DFT results

MoZr5N [Fd-3m] | PBEsol | energy of formation -0.50 eV per atom
Fe4SrRbP4 [P4/mmm] | Meep, on r2SCAN | wire-grid extinction ratio at 365 nm 16.2 dB | wire-grid transmittance at 365 nm 63 %
Ru2MoTi [Fm-3m], (111) slab | PBEsol | surface energy 2.35 J/m²
AuFeO2 [R-3m] | r2SCAN+U | largest atomic moment 3.99 μB | magnetisation 0.00 T | lead of parallel spins over the best other order -14 meV per magnetic atom